MgTiN2 (space group No. 166), +1% biaxial strain in the (0001) plane by HSE -> calculated E_gap 1.37 eV
antiperovskite Sc3AlC by PET-OMAD-S (machine-learned potential) -> Voigt–Reuss–Hill shear modulus 81.84 GPa, VRH Young's modulus 191.7 GPa, elastic modulus C11 217.5 GPa, elastic modulus C12 36.97 GPa, elastic modulus C44 76.65 GPa, ν_VRH 0.171